First-principles data

MgCdS2 (P-4m2) was studied in r2SCAN meta-GGA, where its largest shear thickness coupling k2 equals 4.8 %, its largest clamped film e31f equals 0.33 C/m² and its largest harvesting figure equals 1.6 GPa.
Within r2SCAN+rVV10 and r2SCAN, rhombohedral CdZnSe2 (R3m, #160) is found to have a largest shear thickness coupling k2 of 0.7 %, a largest clamped film e31f of 0.17 C/m² and a largest harvesting figure of 0.3 GPa.
orthorhombic AgCu2PS4 (Pmn21, #31) was studied in r2SCAN meta-GGA, where its largest shear thickness coupling k2 equals 1.3 %, its largest clamped film e31f equals 0.28 C/m² and its largest harvesting figure equals 0.9 GPa.
orthorhombic FeGaO3 (Pna21) was studied in r2SCAN+U and HSE06, where its largest shear thickness coupling k2 equals 1.5 %, its largest clamped film e31f equals 0.72 C/m² and its largest harvesting figure equals 3.5 GPa.